Crystal	Space group	Method	Elastic constant C11 [GPa]	Elastic constant C12 [GPa]	Elastic constant C13 [GPa]	Elastic constant C33 [GPa]	Elastic constant C44 [GPa]
tetragonal Zr2ZnGe	P4/mmm	MACE-MPA-0 (machine-learned potential)	110.2	100.9	90.94	164.6	43.13